alpha-GeSe (#62), chromium dopant on a germanium site (CrGe) by r2SCAN+rVV10 (remark: this charge state isn't settled) -> dNN(Cr–Se) at q = -2 2.57 Å, Cr displacement from the ideal lattice site, charge state -2 0.95 Å
GeAsSe (#52), interstitial chromium atom (Cr_i) by HSE06 (remark: this charge state isn't settled) -> dNN(Cr–Se) at q = +2 2.57 Å, dNN(Cr–Se) at q = +1 2.54 Å, dNN(Cr–Se) at q = 0 2.54 Å, dNN(Cr–Se) at q = -2 2.49 Å
As2Se3 (#12), chromium dopant on an arsenic site (CrAs), Wyckoff position 4i, 6-fold coordinated by Se, average bond length 2.68 Å by DD-RSH-CAM -> dNN(Cr–Se) at q = 0 2.54 Å, Cr displacement from the ideal lattice site, charge state 0 0.15 Å, dNN(Cr–Se) at q = -1 2.57 Å, Cr displacement from the ideal lattice site, charge state -1 0.14 Å
2H-WSe2 (#194), chromium dopant on a tungsten site (CrW) by HSE06 -> dNN(Cr–Se) at q = 0 2.45 Å, Cr displacement from the ideal lattice site, charge state 0 0.01 Å, dNN(Cr–Se) at q = -1 2.45 Å, Cr displacement from the ideal lattice site, charge state -1 0.11 Å